Simulation summary

| compound | functional | E_f [eV atom⁻¹] |
|---|---|---|
| orthorhombic ZnTa₂O₆ | DFT (r2SCAN) | -2.79 |